With r2SCAN+SOC, we obtain for Sc<sub>3</sub>HfC<sub>2</sub>Sb<sub>2</sub> in P3m1 an electronic density of states near the Fermi level (within about 0.2 eV) of 0.461 states/eV per atom.
Calculations on a (1 1 0)-oriented surface of Mg<sub>5</sub>Hf<sub>3</sub> in P4/mmm (d<sub>slab</sub> = 11.0 Å) with WC yield an electronic density of states near the Fermi level (within about 0.2 eV) of 0.767 states/eV per atom.